Crystal & System & Method & Remark & log₁₀[k(200 °C)/s⁻¹] & log₁₀[k(300 °C)/s⁻¹] & log₁₀[k(400 °C)/s⁻¹] \\
\hline
inward diffusion of N at the Ru(10-11) surface & the most weakly bound atom of an adsorbed layer of 10.6 N atoms/nm² (7 per cell), with the others left on the surface, from its most stable site on the surface to that up to 2.15 Å deep & BEEF-vdW + harmonic transition-state theory on rescaled rev-vdW-DF2 geometries and vibrations & not checked against measurements; metastable, as a structure with two adatoms bonded lies lower; the highest saddle may be that of a move along the surface & -2.3 & 0.3 & 2.2 \\